Computed values

Compound & System & Method & Remark & Transition level below conduction band (+1/-1) [eV] \\
\hline
substitutional F at the O site in low-density amorphous InGaZnO4 (ρ = 5.53 g/cm³) & at an O site originally bonded to Ga at 1.87 Å, In at 2.11 Å, In at 2.24 Å, In at 2.42 Å & HISS & a learned potential made the glass; not checked against measurements; one site in one model; includes a lasting rearrangement of the glass & -0.63 \\